Simulation summary

| Compound | Case | Method | Remark | Reactant adsorption energy (negative if bound) [eV] | Reaction energy from separated reactants to separated products [eV] | Product-complex energy relative to the separated reactants (products adsorbed, not yet desorbed) [eV] | Desorption energy of the volatile product [eV] |
|---|---|---|---|---|---|---|---|
| dried amorphous SiO2, with strained, exposed Si and 1.4 free OH per nm² | reaction O-H* + AlMe3 → O-AlMe2* + CH4 (first ligand exchange), 1.45 nm² simulation cell | rev-vdW-DF2//r²SCAN+rVV10 | not checked against measurements; one patch of a glass that a learned potential made | -0.86 | -2.16 | -2.24 | 0.08 |